orthorhombic BaCuSe$_{4}$Sn$_{2}$ (space group Cmcm) / r2SCAN+rVV10 / mean imaginary dielectric constant ε₂ due to interband transitions at wavelengths of 800 to 2500 nm: 6.3